crystal & case & method & remark & result \\
\hline
β-Si3N4(0001) surface with initial F and NH coverages of 6.0 and 6.0 nm⁻², respectively, after uptake of 1.3 HF per nm² & 1.50 nm² slab cell & r²SCAN+rVV10 & a rebuilt layer, which a real surface needn't reach & mean Bader charge before the modification, lifted surface N bonded to 1 H of the added atoms -2.01 e; mean Bader charge after the modification, lifted surface N bonded to 1 H of the added atoms -1.61 e; ⟨d(N–Si)⟩ before modification (unbroken back bonds, lifted surface N bound to 1 added H) 1.693 Å; mean intact N–Si back-bond length after modification for a raised surface N atom bound to 1 added H 1.669 Å \\
wurtzite GaN & vacancy on the gallium sublattice next to a boron dopant on a gallium site (V_Ga–B_Ga), charge -1, spin 1, about C1 symmetry, nucleus: Ga with 4 N at 1.92 to 1.95 Å, 3.98 Å from the atom with the most spin & HSE & the sign means little, as η is near 1 & ⁶⁹Ga quadrupolar coupling constant CQ -9.82 MHz; asymmetry parameter η 0.92 \\
cyclo[CH(O)CH2CHCHCHCH2CH2CH]* + * → cyclo[CH2CH2CHCHCH2CHCHCH]* + O* over Cu(111) & - & rev-vdW-DF2 & - & O-C separation at the saddle point for the dissociating bond 2.04 Å; abs(ν_imag) at the TS, rigid slab 436 cm-1; net QTAIM charge on the adsorbate in the transition state -1.11 e; E_ZPE(TS) − E_ZPE(IS) -0.06 eV \\
D022 Al3Ti(112) / 7 atomic planes of Ta-terminated rock-salt TaN(111) / D022 Al3Ti(112) junction & bottom-to-top order, 3:10:3 commensurate interface supercell (surface cells per layer), max. strain 1.5%, layer-to-layer twist of close-packed rows 28°, then 28°, top and bottom electrodes aligned & r²SCAN & an idealized interface & interlayer distance between the lower Al3Ti and TaN 2.39 Å; shortest Al–N interatomic distance at the lower Al3Ti/TaN interface 3.58 Å; shortest Al–Ta interatomic distance at the lower Al3Ti/TaN interface 2.60 Å; shortest Ti–N interatomic distance at the lower Al3Ti/TaN interface 3.78 Å; shortest Ti–Ta interatomic distance at the lower Al3Ti/TaN interface 2.69 Å \\
HBr-adsorbed β-Ga2O3(010) (rearranged, initially clean, 7.3 molecules/nm²) & removal of one surface atom as GaBr3(g), 1.37 nm² slab cell & HSE06//r²SCAN+rVV10 & not checked against measurements; a rebuilt layer, which a real surface needn't reach; an upper bound & energy required for removal at the least strongly held site found, any ligands being taken from the surface 0.59 eV \\
amorphous oxide with a metal composition of In:Ga:Zn = 4:1:1 & O atom (bonded to 2 In and 1 Zn at 1.87 to 2.14 Å), defect-free quenched configuration #1 & LAK on r²SCAN geometries & such values missed their lab check; a learned potential made the glass & ¹⁷O QCC (C_Q) 4.65 MHz \\
bare W(110) surface & reaction Hf(NMe2)4 → Hf(NMe2)3* + NMe2* (Hf(NMe2)4 = tetrakis(dimethylamido)hafnium) at a full inhibitor layer of butanal (bound by butanal → C4H7O* + ½ H2; 4.0 per nm²), less one molecule per cell,, in-plane cell area 1.48 nm² & r²SCAN+rVV10 & - & transition-state Hf–N distance (reacting atoms) 3.06 Å; transition-state N–W distance (reacting atoms) 2.12 Å \\
nitrogen adatom layer on the aluminum-terminated (001) surface of θ-CuAl2 & slab cell with a surface area of 1.46 nm² & optB88-vdW//rev-vdW-DF2 & not checked against measurements & adlayer formation energy per adsorbate at 0.7/nm², with gas-phase N2 as the reference state -1.63 eV \\